Calculated properties

With DFT-PBEsol, we obtain for B substituting for C in Ti2AlC MAX phase (P63/mmc) (1 in 8) a density of electronic states g(E) within roughly 0.4 eV on either side of the Fermi level of 0.419 states/eV per atom.
With DFT-PBEsol, we obtain for a neutral Pt interstitial in PtNi3Si4 (Pmc21) (32-atom cell) a density of electronic states g(E) within roughly 0.4 eV on either side of the Fermi level of 0.292 states/eV per atom.
Calculations on S substituting for Se in rock-salt YSe (Fm-3m) (1 in 16) with DFT-PBE yield a density of electronic states g(E) within roughly 0.4 eV on either side of the Fermi level of 0.516 states/eV per atom.
With r²SCAN+D4, we obtain for Si substituting for Ga in Ag3Ga (Pm-3m) (1 in 8) (remark: doubtful) a density of electronic states g(E) within roughly 0.4 eV on either side of the Fermi level of 0.329 states/eV per atom.